DFT results

With rev-vdW-DF2, we obtain for the reaction P2* → 2 P* on Si-terminated MnP-type RhSi(011) (axes b < a < c) a length of the breaking P-P bond at the TS of 2.71 angstrom, a magnitude of the imaginary frequency at the transition state in the rigid-slab approximation of 32 1/cm, a net atomic Bader charges summed over the adsorbate in the transition state of -0.68 e and a zero-point energy correction to the forward activation energy of -0.02 eV. With rev-vdW-DF2, we obtain for dissociative splitting of P2(ads) to 2 P(ads) over Al-terminated RuAl (100) a length of the breaking P-P bond at the TS of 2.52 angstrom, a magnitude of the imaginary frequency at the transition state in the rigid-slab approximation of 62 1/cm, a net atomic Bader charges summed over the adsorbate in the transition state of -2.36 e and a zero-point energy correction to the forward activation energy of -0.02 eV.